DFT results

tetragonal LiLaP2O7 (space group No. 119) / PW91 / atomic volume: 11.0 Å^3/atom
tetragonal WPt3 (space group No. 139), -2.25% (001) biaxial strain / RPBE / atomic volume: 15.4 Å^3/atom
tetragonal TaSi2C3 (space group No. 119) / r²SCAN / atomic volume: 11.7 Å^3/atom
beta-LiAl / r²SCAN / atomic volume: 15.8 Å^3/atom
tetragonal Ag2CuIn (space group No. 119) / MACE-MPA-0 (machine-learned potential) / atomic volume: 17.5 Å^3/atom
ZrWMo2N4 (space group P2/m), at 1.5 GPa / AM05 / atomic volume: 10.3 Å^3/atom
orthorhombic Ge2ScSb3Se8 (space group No. 21) / MACE-MPA-0 (machine-learned potential) / atomic volume: 26.0 Å^3/atom
monoclinic PbSn3O4 (space group No. 8), under 2 GPa pressure / LDA / atomic volume: 16.2 Å^3/atom